{"compound": "amorphous InGaZnO4 (cooled at 3 K/ps)", "system": "O atom (bonded to 1 In, 1 Ga and 1 Zn; 3.71 Å from the defect) at an O vacancy (charge 0; the missing O was bonded to 3 In; nearest metals In at 1.7 Å, In at 2.1 Å, In at 2.4 Å, Ga at 2.9 Å and Ga at 3.5 Å)", "method": "LAK on r²SCAN geometries", "remark": "such values missed their lab check; a learned potential made the glass", "quadrupole coupling C_Q of ¹⁷O [MHz]": -4.01}
{"compound": "amorphous phase of In-Ga-Zn-O with 2:1:1 cation stoichiometry", "system": "O atom (bonded to 2 In and 1 Ga; 3.27 Å from the defect) at interstitial H (charge -1; as H on metal; nearest metals In at 1.8 Å, Ga at 2.4 Å, In at 2.6 Å, In at 3.2 Å and Zn at 3.4 Å)", "method": "DFT (r2SCAN)", "remark": "such values missed their lab check; a learned potential made the glass; usually not the lowest form at this charge; includes a lasting rearrangement of the glass", "quadrupole coupling C_Q of ¹⁷O [MHz]": 5.55, "field-gradient asymmetry η": 0.38}